{"formula": "IrO2 (iridium oxide)", "sg": "P42/mnm", "case": "(001) surface, 4.7 Å slab", "xc": "PBEsol", "surface energy [J/m²]": 2.9}
{"formula": "BiSbSe2Te", "sg": "R3m", "case": "2D sheet, 1 ML", "xc": "r²SCAN+rVV10", "hole mass (harmonic mean over directions) [m_e]": 0.480}